{"compound": "VNa3O3S", "space_group": "R3c, no. 161", "method": "DFT (r2SCAN)", "formation energy relative to the convex hull [meV atom⁻¹]": 0.0, "atomisation energy per atom [eV atom⁻¹]": 4.52, "density ρ [g/cm³]": 2.61}
{"compound": "Al2BaO4", "space_group": "P6322, no. 182", "system": "n-type conduction", "method": "r²SCAN + SOC", "S (300 K, doping 1e+18 cm⁻³) [μV/K]": -394, "S (300 K, doping 1e+19 cm⁻³) [μV/K]": -204, "S (300 K, doping 1e+20 cm⁻³) [μV/K]": -67}